Calculated properties

Q: What does LAK give for an iron-for-cobalt substitution in Ni<sub>2</sub>CoS<sub>4</sub> (space group I4<sub>1</sub>/amd) (on 1 of 4 sublattice sites) (remark: doubtful)?
A: The DOS within ~0.4 eV of E<sub>F</sub> is 0.490 states/eV per atom.

Task: estimate the GGA-PBE result for ordered Ta<sub>0.5</sub>Nb<sub>0.5</sub>N (space group P-6m2).
Answer: DOS within ~0.4 eV of E<sub>F</sub> 0.086 states/eV per atom

Task: estimate the optB88-vdW result for an indium-for-silicon substitution (10-fold site) in TaTiSi<sub>4</sub> (space group F222) (on 1 of 24 sublattice sites).
Answer: DOS within ~0.4 eV of E<sub>F</sub> 0.275 states/eV per atom

Task: estimate the r²SCAN result for Sn substituting for W (site 1 of 2) in MoW2N3 (space group P31c) (1 in 12).
Answer: DOS within ~0.4 eV of E<sub>F</sub> 0.425 states/eV per atom

Q: What does r²SCAN+rVV10 give for a neutral missing tantalum atom (4-fold site) in Ta<sub>5</sub>Ge<sub>3</sub> (space group Fmmm) (32-atom supercell)?
A: The DOS within ~0.4 eV of E<sub>F</sub> is 0.346 states/eV per atom.

Q: What does DFT-LDA give for an antimony-for-arsenic substitution (9-fold site) in NiMnCu<sub>2</sub>As<sub>2</sub> (space group P2<sub>1</sub>/m) (12.5% Sb doping)?
A: The DOS within ~0.4 eV of E<sub>F</sub> is 0.484 states/eV per atom, the spin polarization ratio near the Fermi energy is 4.16 %, the total magnetic moment per cell is 13.95 Bohr magnetons and the maximum atom-resolved spin moment is 3.818 Bohr magnetons.

Task: estimate the DFT-LDA result for ZrC (space group Immm).
Answer: DOS within ~0.4 eV of E<sub>F</sub> 0.164 states/eV per atom

Task: estimate the r²SCAN result for a silicon-for-antimony substitution (site 2 of 2) in ordered GaAs<sub>0.5</sub>Sb<sub>0.5</sub> (space group R3m) (on 1 of 8 sublattice sites).
Answer: DOS within ~0.4 eV of E<sub>F</sub> 0.109 states/eV per atom

Task: estimate the GGA-PBEsol result for a niobium-for-titanium substitution in δ-TiN (12.5% Nb doping).
Answer: DOS within ~0.4 eV of E<sub>F</sub> 0.394 states/eV per atom

Q: What does GGA-PBEsol give for a neutral Ni vacancy in Li2FeNiO4 (space group I-4m2) (32-atom cell)?
A: The DOS within ~0.4 eV of E<sub>F</sub> is 0.388 states/eV per atom, the spin polarization ratio near the Fermi energy is -36.36 %, the total magnetic moment per cell is 13.05 Bohr magnetons and the maximum atom-resolved spin moment is 2.780 Bohr magnetons.

Q: What does GGA-PBE give for a nickel-for-palladium substitution in Pd<sub>2</sub>Pt<sub>3</sub> (space group C2/m) (on 1 of 12 sublattice sites) (remark: doubtful)?
A: The DOS within ~0.4 eV of E<sub>F</sub> is 1.495 states/eV per atom and the spin polarization ratio near the Fermi energy is -5.97 %.

Task: estimate the DFT-LDA result for Ag substituting for Pd in PdNi3 (space group P4/mmm) (25% Ag).
Answer: DOS within ~0.4 eV of E<sub>F</sub> 1.592 states/eV per atom, total magnetic moment per cell 8.293 Bohr magnetons and maximum atom-resolved spin moment 0.683 Bohr magnetons

Task: estimate the GGA-PBEsol result for NbMo2CrN4 (space group P-6m2).
Answer: DOS within ~0.4 eV of E<sub>F</sub> 0.461 states/eV per atom

Q: What does GGA-PBE give for a substitutional platinum dopant in Mo (space group Im-3m) (on 1 of 32 sublattice sites)?
A: The DOS within ~0.4 eV of E<sub>F</sub> is 0.688 states/eV per atom.

Task: estimate the GGA-PBE result for SbGaSe<sub>2</sub>Te (space group Pm).
Answer: DOS within ~0.4 eV of E<sub>F</sub> 0.294 states/eV per atom

Task: estimate the revTPSS result for a tantalum-for-niobium substitution in rock salt NbC (space group Fm-3m) (on 1 of 16 sublattice sites).
Answer: DOS within ~0.4 eV of E<sub>F</sub> 0.361 states/eV per atom

Task: estimate the GGA-PBE result for Ga substituting for Si (next to 3 C) in Si5C4Ge (space group Cm) (1 in 15).
Answer: DOS within ~0.4 eV of E<sub>F</sub> 0.062 states/eV per atom

Q: What does GGA-PBE give for a carbon-for-phosphorus substitution in MoP (space group P3m1) (on 1 of 18 sublattice sites)?
A: The DOS within ~0.4 eV of E<sub>F</sub> is 0.427 states/eV per atom.

Task: estimate the r²SCAN result for Zr substituting for Hf (next to 6 N) in Hf2NbCN2 (space group P3m1) (1 in 8).
Answer: DOS within ~0.4 eV of E<sub>F</sub> 0.279 states/eV per atom

Q: What does AM05 give for a neutral missing nitrogen atom (next to 3 Hf and 3 Zr) in Zr<sub>2</sub>HfN<sub>3</sub> (space group P-3m1) (24-atom supercell)?
A: The DOS within ~0.4 eV of E<sub>F</sub> is 0.344 states/eV per atom.

Q: What does GGA-PBEsol give for neutral interstitial nitrogen in WC-type NbN (54-atom supercell)?
A: The DOS within ~0.4 eV of E<sub>F</sub> is 0.156 states/eV per atom.

Task: estimate the GGA-PBEsol result for a neutral Ru vacancy (next to 8 Al, 3 Cu and 3 Ru) in RuCuAl2 (space group Amm2) (24-atom cell).
Answer: DOS within ~0.4 eV of E<sub>F</sub> 0.353 states/eV per atom

Q: What does vdW-DF-C09 give for a titanium-for-niobium substitution in AlB2-type NbB<sub>2</sub> (space group P6/mmm) (on 1 of 8 sublattice sites)?
A: The DOS within ~0.4 eV of E<sub>F</sub> is 0.323 states/eV per atom.

Task: estimate the revTPSS result for InZr<sub>2</sub>C MAX phase.
Answer: DOS within ~0.4 eV of E<sub>F</sub> 0.333 states/eV per atom